| crystal | symmetry | system | functional | remark | result |
|---|---|---|---|---|---|
| ZnPd$_5$ | Cmmm | - | PBEsol | - | formation enthalpy -0.2 eV/atom |
| Ru$_7$Ir | Fm$\bar{3}$m | - | r2SCAN+SOC | - | electronic density of states near the Fermi level (within about 0.2 eV) 0.955 states/eV per atom |
| Nb5Ir | P2/m | - | r2SCAN | - | electronic density of states near the Fermi level (within about 0.4 eV) 0.744 states/eV per atom |
| AuIn5 | P4/mmm | - | MS-B86bl | - | volume per atom 24 Å3/atom |
| Zr$_3$Se$_2$ | I4/mmm | - | BEEF-vdW | - | electronic density of states near the Fermi level (within about 0.2 eV) 0.387 states/eV per atom; G$_{VRH}$ 38.12 GPa; Young's modulus E in the Hill approximation 91.49 GPa; second-order elastic constant C$_{11}$ 165.0 GPa; second-order elastic constant C$_{12}$ 88.40 GPa; second-order elastic constant C$_{13}$ 18.13 GPa |
| Ba$_2$OS | R$\bar{3}$m | - | PET-OMat-S (machine-learned potential) | without LO-TO splitting | highest-frequency Γ mode without LO–TO splitting 279 cm⁻¹ |
| AlMoTaTi | Pmmm | - | r2SCAN | - | volume per atom 16 Å3/atom |
| Al$_2$GaLa$_2$Ge | P$\bar{6}$m2 | - | rev-vdW-DF2 | - | second-order elastic constant C$_{33}$ 98.36 GPa; second-order elastic constant C$_{44}$ 60.56 GPa; polycrystalline Poisson's ratio ν (Hill average) 0.195; longitudinal wave speed c$_L$ in a polycrystal 5.061 km/s; transverse wave speed c$_T$ in a polycrystalline solid 3.117 km/s; θ$_D$ from elastic constants 354.3 K |
| Ag2ZnPbS4 | I-4 | -1.5% biaxial strain in the (001) plane | r2SCAN | - | lowest zone-centre optic mode frequency (negative when imaginary) 30.16 cm⁻¹ |
| Al2PSb | R3m | - | PBEsol | - | volume per atom 25 Å3/atom |
| ordered Cs$_{0.5}$Rb$_{1.5}$Se | P$\bar{4}$m2 | - | SevenNet-0 (machine-learned potential) | - | largest normal-mode wavenumber at the simulation cell's Brillouin-zone center 87.99 cm⁻¹ |
| MoHfTaC3 | Imm2 | - | MS-B86bl | - | volume per atom 11 Å3/atom |
| La2NiC2 | I4/mmm | - | PBEsol | - | volume per atom 18 Å3/atom |
| Sr2Ag6AlGa3 | P-6m2 | - | MACE-MPA-0 (machine-learned potential) | - | transverse wave speed c$_T$ in a polycrystalline solid 1.823 km/s; θ$_D$ from elastic constants 217.9 K |
| LiAgTe | F-43m | - | PBEsol | - | volume per atom 23 Å3/atom |
| Al$_2$CS | I$\bar{4}$2d | - | PET-OMat-S+D3(BJ) (machine-learned potential) | - | second-order elastic constant C$_{44}$ 98.45 GPa; polycrystalline Poisson's ratio ν (Hill average) 0.256; longitudinal wave speed c$_L$ in a polycrystal 8.804 km/s; transverse wave speed c$_T$ in a polycrystalline solid 5.045 km/s; θ$_D$ from elastic constants 675.3 K |